Calculated properties

AlMgPO in P2 | r²SCAN+rVV10 | mean atomic volume 15.2 Å³/atom
RbBeBF6 in Pm | hybrid DFT (HSE06) | theoretical direct band gap 9.15 eV
Mn2CoNi2 in C2/m | DFT (r2SCAN) | ΔEf -0.12 eV/atom
Sn2CdAs in P-3m1 | r²SCAN+rVV10 | magnetic moment per atom 0.00 μ_B/atom
TaNF2 in P2_1/c | r²SCAN+rVV10 | ρ_calc 8.22 g cm⁻³ | E_hull (compound itself excluded from the hull) 3 meV per atom | cohesion energy 6.34 eV/atom
GeSeS3 in C2221 | r²SCAN+rVV10 | ρ_calc 3.20 g cm⁻³ | E_hull (compound itself excluded from the hull) 70 meV per atom | cohesion energy 3.37 eV/atom
Sn2Pd2S15 in P1 | a learned potential, on a structure that the potential relaxed and DFT didn't | mean atomic volume of the structure optimised with a machine-learned potential and not with DFT 23.41 Å³/atom | energy of formation ΔEf from a machine-learned interatomic potential at the geometry optimized with that potential rather than DFT -0.217 eV/atom | ML-potential decomposition energy (negative if stable, structure relaxed by the potential and not by DFT) 52 meV per atom
Tc2TaO9 in P-3m1 | DFT (r2SCAN) | ΔEf -0.67 eV/atom
Y2RuO5 in P42/m | DFT (r2SCAN) | ΔEf -2.84 eV/atom
InZn3N3 in P4_2/nmc | DFT (r2SCAN) | magnetic moment per atom 0.00 μ_B/atom
Pd7H5 in Immm | DFT (r2SCAN) | ΔEf -0.06 eV/atom
WRe2C2 in P63/mmc, (10-11) surface | DFT (r2SCAN) | surface formation energy 3.74 J/m²
LaNi2Au3Sb4 in Pc | r²SCAN+rVV10 | mean atomic volume 21.1 Å³/atom
CrBi2SbS6 in P2_1/c | r²SCAN+rVV10 | highest magnetic moment on any atom 2.71 Bohr magnetons | spontaneous magnetization 0.00 T | energy gain of the FM state over the most stable alternative spin configuration -1 meV per magnetic atom
ordered HgTe0.5Se0.5 in P2/m | r²SCAN+rVV10 | ρ_calc 8.31 g cm⁻³ | cohesion energy 1.85 eV/atom
SnFeNb in F-43m, j: 0.4, double counting: fixed, bands: pbesol, kelvin: 600 | PBEsol+DMFT at 600 K with J = 0.4 eV and a fixed double counting | smaller of the magnetic-ion shares of the valence and conduction band edge states in DMFT, taken as 0 when no gap exists or a wide band sets it 0.00 %